Simulation summary

Task: estimate the LDA (VWN) result for ZrH (space group P42/mmc) (on the lattice of TiH).
Answer: electronic density of states near the Fermi level (within about 0.2 eV) 0.485 states/eV per atom

Q: What does SevenNet-l3i5 (machine-learned potential) give for IrPd3Si4 (space group Pm, monoclinic)?
A: The bulk elastic modulus is 157 GPa.

Task: estimate the GW (G0W0@PBE) result for ZrSi2O6 (space group C2, monoclinic).
Answer: calculated minimum direct band gap 7.804 eV

Task: estimate the PBE+D3(BJ) result for demicheleite-(Cl) (BiSCl) (P = 6 GPa).
Answer: orientationally averaged effective hole mass (harmonic average) 0.522 m_e